[DFT (r2SCAN)] reduced-density amorphous InGaZnO4 (ρ = 5.53 g cm⁻³), Zn atom (bonded to 4 O at 1.92 to 2.04 Å), defect-free, quenched sample 7 (remark: such values missed their lab check; a learned potential made the glass): ⁶⁷Zn quadrupolar coupling constant C_Q = -8.8 MHz, η (EFG) = 0.89